DFT results

Crystal, System, Method, Result
gas-phase proton-transfer reaction MoO(NH2)2Cl2 + NH3 → MoO(NH2)3Cl + HCl, -, ωB97X-D3(BJ), Mo-N distance (new bond in the first product) 1.92 Å; Mo-N Mayer bond order (new bond in the first product) 1.17; Hirshfeld charge on the Mo in the first product 0.90 e; H-Cl distance (new bond in the second product) 1.28 Å; H-Cl Mayer bond order (new bond in the second product) 0.99
the product complex of the gas-phase ligand exchange Mo((CH3)3CN)2(N(CH3)2)2 + AlH(CH3)2 → MoH((CH3)3CN)2(N(CH3)2) + Al(N(CH3)2)(CH3)2, singlet, ωB97X-D3(BJ), Mo-N distance (bond that the reaction breaks) 2.24 Å; Mo-N Mayer bond order (bond that the reaction breaks) 0.52; Al-H distance (bond that the reaction breaks) 4.06 Å; Al-H Mayer bond order (bond that the reaction breaks) 0.00; Mo-H distance (bond that the reaction forms) 1.71 Å; Mo-H Mayer bond order (bond that the reaction forms) 0.84